## luzonite Ga3AlAs4, Br on As's site, an ordered alloy
HSE06 hybrid DFT results
distance from the Br atom to its nearest neighbour, Al (charge +2): 2.58 Å
displacement of the Br atom from the lattice site (charge +2): 0.04 Å
distance from the Br atom to its nearest neighbour, Al (charge 0): 2.50 Å
displacement of the Br atom from the lattice site (charge 0): 0.08 Å